First-principles data

DFT-HSE06 predicts that GaAl3P2Sb2 (Cm) (+2% (001) biaxial strain) has a first-shell Sb bond distance (max.) of 2.698 Å and a strain perpendicular to the (001) plane of -1.472 %. DFT-HSE06 predicts that Al3BAs3Sb (Amm2) (-3% axial strain in the [001] direction) has a first-shell Sb bond distance (max.) of 2.633 Å and an average transverse strain of 0.960 %. DFT-r2SCAN gives Al3In3P2N3Sb (Pmm2) (-0.5% (100) biaxial strain) a first-shell Sb bond distance (max.) of 2.709 Å and a strain perpendicular to the (100) plane of 0.452 %. DFT-HSE06 gives Ga4Al2AsSb5 (C2) (-0.5% (001) biaxial strain) a first-shell Sb bond distance (max.) of 2.669 Å and a strain perpendicular to the (001) plane of 0.360 %. HSE06+D3 gives SbAlCl6 (C2/m) (+1% biaxial strain in the (010) plane) a first-shell Sb bond distance (max.) of 2.317 Å and a strain perpendicular to the (010) plane of -0.474 %. DFT-r2SCAN predicts that Ga6AlInAs7Sb (Cm) (-1.5% axial strain in the [001] direction) has a first-shell Sb bond distance (max.) of 2.736 Å and an average transverse strain of 0.343 %. DFT-HSE06 gives Ga4Al3InAs6Sb2 (Cm) (+1.2% axial strain in the [100] direction) a first-shell Sb bond distance (max.) of 2.719 Å and an average transverse strain of -0.317 %. DFT-HSE06 gives Al5P2AsSb2 (Imm2) (at 3 GPa) a first-shell Sb bond distance (max.) of 2.583 Å and a volume strain εV of -3.781 %. HSE06+D3 gives stibnite Sb2S3 (Pnma) a first-shell Sb bond distance (max.) of 2.821 Å. DFT-r2SCAN gives InGa3PSb3 (Amm2) (+3% (100) biaxial strain) a first-shell Sb bond distance (max.) of 2.876 Å and a strain perpendicular to the (100) plane of -1.416 %. DFT-r2SCAN predicts that Au6InSb (Pmm2) (-3% axial strain in the [100] direction) has a first-shell Sb bond distance (max.) of 3.080 Å. r2SCAN+D3(BJ) gives SbSe (Imm2) a first-shell Sb bond distance (max.) of 3.147 Å. HSE06+D3 predicts that SbAs3Se6 (P21/m) (-1.6% axial strain in the [100] direction) has a first-shell Sb bond distance (max.) of 2.664 Å and an average transverse strain of 0.632 %. DFT-r2SCAN gives Sc4SbS2 (Cmcm) (-4.5% (001) biaxial strain) a first-shell Sb bond distance (max.) of 2.903 Å and a strain perpendicular to the (001) plane of 4.593 %. DFT-HSE06 predicts that Ga4AlAs3Sb2 (Imm2) has a first-shell Sb bond distance (max.) of 2.615 Å. DFT-r2SCAN gives SbAl4PAs4 (Imm2) (at 2 GPa) a first-shell Sb bond distance (max.) of 2.785 Å and a volume strain εV of -2.791 %.